crystal & system & theory & remark & shortest Ru–Ru bond length [Å] & maximum Ru–Ru bond length [Å] & d(Ru–O_ads) [Å] & d(Ru–C_ads) [Å] \\
\hline
clean Ru(0001) & surface Ru atom (bonded to 9 Ru, and to O and C of the adsorbate; level with the adsorbate-free surface's top heavy atom; one of 2 alike) beside intact adsorbed RuCpEt(CO)2, coverage 0.99 per nm² & r2SCAN+rVV10 & at best metastable, as a reacted form is lower & 2.57 & 2.76 & 2.17 & 2.25 \\